Pca2₁ ZrO2 with Al on 6.25% and Ta on 6.25% of the cation sites, on a (001) polar-phase template at -2% epitaxial strain, in its own energetically favored orientation, one Zr28Al2Ta2O64 quasirandom configuration / DFT-LDA (remark: not checked against measurements) / calculated energy band gap (counting any defect levels): 3.6 eV
a shorted capacitor of tetragonal (P4mm) BaTiO3 (001) between Pt(001) electrodes, 17 cation planes thick, ending in TiO2, fcc Pt strained to fit the film, abrupt single-domain model, with Sn in place of all the outermost cations at its top interface, polarized toward the top interface / PBEsol on r2SCAN+rVV10 geometries (remark: not checked against measurements) / out-of-plane internal field E_int in the film (positive if parallel to the polarization): 3.0 MV/cm
hydroxylated (001) face of anatase-phase TiO2 bearing 4.7 terminal OH groups per square nanometer, C atom (in C7H18NSi, which has no bond to the surface; bonded to 2 H, N and C; one of 2 alike) of reacted trimethyl(pyrrolidino)silane (turned into C7H18NSi (with H from the slab, with no bond to the surface)), 0.78 nm⁻² coverage / HSE06 ΔSCF on r2SCAN+rVV10 geometries (remark: not checked against measurements; the real surface's full reconstruction is left out; other products may be lower) / core-level C 1s binding-energy shift (relative to C bonded to 2 H, N and C in gaseous SiMe3(NC4H8)): 1.04 eV
an α-In2Se3-type monolayer of AlInSeTe2 (Te-Al-Se-In-Te from the bottom), the polar form is the one with its fourfold metal below, in a form with the polarity reversed, on its own relaxed lattice / DFT (PBEsol) (remark: not checked against measurements; the gap closes away from the polar form, so it's sensitive to the k-mesh) / energy measured from that of the polar configuration: 94.11 meV per 5-atom cell
H2O* → OH* + H* on Ru(10-15) with 1.2 chd per nm², 1.69 nm² cell, chd: 1,3-cyclohexadiene / RPBE//rev-vdW-DF2 (remark: the clean surface's cell may differ in width) / difference in gas-referenced transition-state energy between the covered and clean surfaces (covered − clean): 0.25 eV
one Fe atom on free-standing monolayer 1H-WSe2 with O in place of one Se of the upper face / r2SCAN+rVV10 (remark: not checked against measurements; assumes that the spin changes freely) / through-sheet diffusion barrier from above, starting at the landing site: 1.40 eV / penetration barrier from below, relative to the landing site: 1.14 eV
amorphous In-Ga-O with In:Ga = 1:2, O atom (neighbours In at 2.08 Å (which has 5 O), In at 2.09 Å (5 O), In at 2.15 Å (5 O)), defect-free, melt-quenched sample 3, broadened by 1 eV, energy scale aligned to the experimental peak of ZnO / r2SCAN with half a core hole (remark: such values missed their lab check; a learned potential made the glass) / O K-edge absorption onset at a cross section of 0.25 Mb: 531.11 eV / normalized first moment of the O K-edge XAS spectrum over 528–548 eV: 538.37 eV / location of the 1st of 5 maxima in the O K-edge absorption cross-section: 533.0 eV / absorption peak position E_peak at the O K edge (peak 2 of 5): 535.7 eV / O K-edge photoabsorption peak location (no. 3 of 5): 538.3 eV / oxygen K-edge absorption peak energy (4th of 5 peaks): 540.6 eV
amorphous InGaZnO4 surface with 6.9 OH groups per nm², gain peak (mostly the symmetric C-H stretch of CH3 bonded to Al) in the infrared difference spectrum (after less before, reacting groups only, field normal to the surface, 20 cm-1 line width) of the step O-H* + AlMe3 → O-AlMe2* + CH4, 1.2 nm² per periodic cell / r2SCAN+rVV10 (remark: such values missed their lab check in r2SCAN+rVV10; one small patch, and a learned potential made the glass; the product may have lower forms) / harmonic frequency ω: 2985 1/cm
gas-phase dissociative ionization e⁻ + BMe2(dmp) → BMe2⁺ + dmp + 2 e⁻, dmp: 3-dimethylaminopropyl / ωB97M-V//ωB97X-D3(BJ) (remark: not checked against measurements) / thermodynamic energy threshold E_thr at 0 K: 10.85 eV
aqueous cleavage of the Ge-Ge bond of GeH2-Ge on an edge of a ten-atom cage cut from germanium and capped with H, as on a (100) face (a cluster model of germanium) by OH⁻, with 3 extra water molecules treated explicitly, 1 mol L⁻¹ etchant, direct pathway involving no adduct / PBE0-D3(BJ)/SMD//B3LYP-D4 (remark: this method missed its lab check) / relative Gibbs energy of the pre-reactive complex (25 °C, separated reactants as zero): 22.5 kJ mol⁻¹ / ΔG‡ relative to separated reactants at 25 °C (TS1: Ge–O forming, Ge–Ge breaking, H transfer): 82.9 kJ mol⁻¹ / ΔG(INT) relative to isolated reactants (bond cleaved, new group on central atom, T = 25 °C): 77.7 kJ mol⁻¹ / free energy of the hydrogen-transfer transition state TS2 with respect to the isolated reactants at 25 °C: 113.5 kJ mol⁻¹ / relative Gibbs energy of the post-reaction complex (25 °C, separated reactants as zero): 64.1 kJ mol⁻¹
cubic boron nitride, substitutional C impurity at the B site paired with a substitutional C impurity at the B site, charge 0, C2v symmetry, atom: the other of the defect's two C, with 3 N and 1 C as neighbours / PBEsol at r2SCAN's lattice / highest local vibrational mode (LVM) frequency with only this atom allowed to move: 1036 1/cm
Ga3AlP4 [P-43m], Li on Ga's site, an ordered alloy / DD-RSH-CAM (remark: may be too deep) / (-1/0) level relative to the valence band maximum: 0.37 eV / (-1/0) level's depth below the conduction band minimum: 2.00 eV / (-2/-1) level relative to the valence band maximum: 0.75 eV / (-2/-1) level's depth below the conduction band minimum: 1.62 eV
gas-phase silylation Rh(hfac)(CO)2 + SiHCl3 → Rh(SiCl3)(CO)2 + Hhfac, Hhfac: hexafluoroacetylacetone (enol), hfac: hexafluoroacetylacetonate / transition-state theory with Eckart tunneling on PBE0-D3(BJ)//ωB97X-D3(BJ) (remark: not checked against measurements) / log10 k_HPL at 100 °C (k in cm³/molecule/s): -26.9 / log10 k_HPL at 200 °C (k in cm³/molecule/s): -24.4 / log10 k_HPL at 300 °C (k in cm³/molecule/s): -22.7 / log10 k_HPL at 400 °C (k in cm³/molecule/s): -21.5
single interstitial Cd atom in a-InGaZnO4, charge state +2, averaged over cells / HSE06 on r2SCAN geometries (remark: not checked against measurements; a learned potential made the glass; a lower path may be missing; the glass settles at the lowest site, which raises the barrier) / effective migration barrier over 10 Å, measured from the lowest site: 2.33 eV
α-Al2O3 [R-3c], Na on Al's site, charge 0, spin 1, about C1 symmetry, nucleus: O with 4 Al at 1.84 to 2.05 Å, 2.77 Å from the atom with the most spin / hybrid DFT (HSE06) / ¹⁷O principal hyperfine coupling constant (smallest in magnitude): -0.36 MHz / ¹⁷O HFC principal value A_ii (second largest in magnitude): 0.53 MHz / largest-magnitude principal value of the ¹⁷O hyperfine tensor: -5.15 MHz / core-polarization contribution to the ¹⁷O isotropic hyperfine coupling constant: 1.58 MHz
wurtzite GaN [P63mc], F on N's site next to Mg on Ga's site, in its lowest form at each charge / DD-r2SCAN (remark: not checked against measurements) / lowest principal elastic dipole moment at charge -1 and E_F = E_v (positive sign: defect expands the lattice): 0.9 eV / middle principal elastic dipole moment at charge -1, Fermi level at VBM (sign convention: positive expands the crystal): 9.7 eV / largest principal elastic dipole component, q = -1, Fermi level referenced to and set at the VBM (positive sign for lattice dilation): 16.7 eV